Benchmark for D022 HfAl3

Lattice constant a. Calculations give 3.948 Å with GGA-PBE, 3.923 Å with r2SCAN meta-GGA and 3.913 Å with GGA-PBEsol. Experiment gives 3.893 Å (D022).

Lattice constant c. Calculations give 8.834 Å with GGA-PBEsol, 8.847 Å with r2SCAN meta-GGA and 8.907 Å with GGA-PBE. Measurements give 8.925 Å (D022).